| Crystal | Case | Functional | Remark | Principal ¹³⁹La hyperfine value (smallest in size) [MHz] | Principal ¹³⁹La hyperfine value (middle in size) [MHz] | Principal ¹³⁹La hyperfine value (largest in size) [MHz] |
|---|---|---|---|---|---|---|
| hexagonal La2O3 | Hf_La–F_O complex, charge -1, spin 1/2, on the O site with 6 La at a mean 2.73 Å, about C1 symmetry, nucleus: La with 7 O at 2.32 to 2.79 Å, 6.68 Å from the atom with the most spin | hybrid DFT (HSE06) | the cell is far too small for this state; the isotropic part lacks core polarization | 20.6 | 21.5 | 21.6 |